{"formula": "diamond(100)-(2×1), with one H on each dimer atom", "case": "recoil ejection of H from the surface, kick along the outward normal to the H atom, which has 1 H-C bond to the surface and is outermost, 1.01 nm² cell at 0 K, one trajectory after a recoil of 4.908 eV", "xc": "r²SCAN molecular dynamics", "magnetic moment within the H's atomic spheres (at 1.88 fs) [μB]": 0.00, "magnetic moment within the H's atomic spheres (at 4.46 fs) [μB]": 0.00, "magnetic moment within the H's atomic spheres (at 8.46 fs) [μB]": 0.32, "magnetic moment within the H's atomic spheres (at 14.17 fs) [μB]": 0.35}
{"formula": "HF/Si(100) at a coverage of 6.8 HF per nm² (starting from the clean p(2×2) buckled-dimer surface)", "case": "recoil ejection of H from the surface, 1.18 nm² slab at 0 K, H launched at 3.729 eV along the outward normal from 1.88 Å below the top atom, 1 bond to substrate Si, single run", "xc": "r²SCAN molecular dynamics", "magnetic moment within the H's atomic spheres (at 42.91 fs) [μB]": 0.38, "magnetic moment within the H's atomic spheres (at 53.41 fs) [μB]": 0.38, "magnetic moment within the H's atomic spheres (at 62.41 fs) [μB]": 0.38}